Hf5Ir in C2/m, #12, using the Ta5Ir cell parameters by PET-MAD-S 1.6 (machine-learned potential) => shear modulus (VRH average) 62.77 GPa, aggregate Young's modulus Y (VRH) 170.7 GPa, isotropic Poisson ratio (VRH) 0.360, polycrystalline longitudinal elastic wave velocity vl 4.054 km s⁻¹, speed of sound (shear waves, polycrystal) 1.897 km s⁻¹, Debye temperature ΘD from the average sound velocity 246.3 K
CrRu2ZnCd in Pmmn, #59 by PET-OMat-S (machine-learned potential) => shear modulus (VRH average) 35.56 GPa, aggregate Young's modulus Y (VRH) 96.04 GPa, isotropic Poisson ratio (VRH) 0.350, polycrystalline longitudinal elastic wave velocity vl 4.049 km s⁻¹, speed of sound (shear waves, polycrystal) 1.943 km s⁻¹, Debye temperature ΘD from the average sound velocity 262.4 K
Na3NbS2Se2 in Cmm2 by GGA-PBEsol => shear modulus (VRH average) 3.43 GPa, aggregate Young's modulus Y (VRH) 9.04 GPa, isotropic Poisson ratio (VRH) 0.319, polycrystalline longitudinal elastic wave velocity vl 2.623 km s⁻¹, speed of sound (shear waves, polycrystal) 1.353 km s⁻¹
MoFeIrGe in R3m, #160 by PET-OMat-S (machine-learned potential) => shear modulus (VRH average) 69.85 GPa, aggregate Young's modulus Y (VRH) 186.9 GPa, elastic stiffness constant C11 293.2 GPa, elastic stiffness constant C12 146.8 GPa, elastic stiffness constant C13 137.6 GPa, elastic stiffness constant C33 300.9 GPa
Mg6Si2NF in Fm-3m, #225 by GGA-PBEsol => shear modulus (VRH average) 47.44 GPa, aggregate Young's modulus Y (VRH) 116.7 GPa, elastic stiffness constant C11 137.6 GPa, elastic stiffness constant C12 39.32 GPa, elastic stiffness constant C44 46.33 GPa, isotropic Poisson ratio (VRH) 0.230
Ba3SiAlSn2 in Imm2, on the lattice of Ba3GaAlSn2 by PET-MAD-S 1.6 (machine-learned potential) => shear modulus (VRH average) 20.50 GPa, aggregate Young's modulus Y (VRH) 50.05 GPa, isotropic Poisson ratio (VRH) 0.221, polycrystalline longitudinal elastic wave velocity vl 3.487 km s⁻¹, speed of sound (shear waves, polycrystal) 2.088 km s⁻¹, Debye temperature ΘD from the average sound velocity 209.2 K
Lu3Pb7 in Cmmm, #65 by MACE-MPA-0 (machine-learned potential) => shear modulus (VRH average) 18.95 GPa, aggregate Young's modulus Y (VRH) 50.05 GPa, isotropic Poisson ratio (VRH) 0.320, polycrystalline longitudinal elastic wave velocity vl 2.477 km s⁻¹, speed of sound (shear waves, polycrystal) 1.274 km s⁻¹, Debye temperature ΘD from the average sound velocity 139.7 K
C6H28N6S6Ge2 in P-1, #2 by r²SCAN => shear modulus (VRH average) 6.75 GPa, aggregate Young's modulus Y (VRH) 17.83 GPa, isotropic Poisson ratio (VRH) 0.321, polycrystalline longitudinal elastic wave velocity vl 3.886 km s⁻¹, speed of sound (shear waves, polycrystal) 1.995 km s⁻¹
NaAgGaAlO4 in C2 by SevenNet-l3i5 (machine-learned potential) => shear modulus (VRH average) 30.79 GPa, aggregate Young's modulus Y (VRH) 82.97 GPa, maximum zone-centre phonon frequency ω_max of the modelled cell 785.7 cm-1, ΔE relative to the I-4 ordered structure (100% unlike pairs) -1.073 meV per atom, isotropic Poisson ratio (VRH) 0.347, polycrystalline longitudinal elastic wave velocity vl 5.394 km s⁻¹
PuMg2 in Fd-3m, #227 by r²SCAN (remark: doubtful) => shear modulus (VRH average) 12.44 GPa, aggregate Young's modulus Y (VRH) 33.47 GPa, elastic stiffness constant C11 65.11 GPa, elastic stiffness constant C12 21.33 GPa, elastic stiffness constant C44 8.37 GPa, isotropic Poisson ratio (VRH) 0.345
Hf2TaSi2 in P4/mbm, #127 by PET-OMat-S (machine-learned potential) => shear modulus (VRH average) 105.5 GPa, aggregate Young's modulus Y (VRH) 261.2 GPa, elastic stiffness constant C11 324.0 GPa, elastic stiffness constant C12 100.1 GPa, elastic stiffness constant C13 107.2 GPa, elastic stiffness constant C33 233.1 GPa
Zr2Ti2Zn in Cmmm, #65 by PET-OMat-S (machine-learned potential) => shear modulus (VRH average) 25.56 GPa, aggregate Young's modulus Y (VRH) 70.04 GPa, isotropic Poisson ratio (VRH) 0.370, polycrystalline longitudinal elastic wave velocity vl 4.559 km s⁻¹, speed of sound (shear waves, polycrystal) 2.072 km s⁻¹, Debye temperature ΘD from the average sound velocity 259.9 K
BeHgMgS3 in Imm2, #44 by MACE-MPA-0 (machine-learned potential) => shear modulus (VRH average) 22.43 GPa, aggregate Young's modulus Y (VRH) 59.83 GPa, isotropic Poisson ratio (VRH) 0.334, polycrystalline longitudinal elastic wave velocity vl 4.558 km s⁻¹, speed of sound (shear waves, polycrystal) 2.276 km s⁻¹, Debye temperature ΘD from the average sound velocity 275.1 K
Y5C in R-3m, #166 by MACE-MPA-0 (machine-learned potential) => shear modulus (VRH average) 25.40 GPa, aggregate Young's modulus Y (VRH) 65.05 GPa, elastic stiffness constant C11 107.1 GPa, elastic stiffness constant C12 36.99 GPa, elastic stiffness constant C13 25.28 GPa, elastic stiffness constant C33 69.03 GPa
Rb4CdZnSn2 in C2/m, #12 by MACE-MPA-0 (machine-learned potential) => shear modulus (VRH average) 6.02 GPa, aggregate Young's modulus Y (VRH) 15.33 GPa, isotropic Poisson ratio (VRH) 0.273, polycrystalline longitudinal elastic wave velocity vl 2.255 km s⁻¹, speed of sound (shear waves, polycrystal) 1.260 km s⁻¹, Debye temperature ΘD from the average sound velocity 120.7 K
Sc3Ga2Al3P8 in Cmm2, #35 by PET-OMAD-S (machine-learned potential) => shear modulus (VRH average) 12.18 GPa, aggregate Young's modulus Y (VRH) 34.66 GPa, isotropic Poisson ratio (VRH) 0.423, polycrystalline longitudinal elastic wave velocity vl 5.685 km s⁻¹, speed of sound (shear waves, polycrystal) 2.079 km s⁻¹, Debye temperature ΘD from the average sound velocity 250.0 K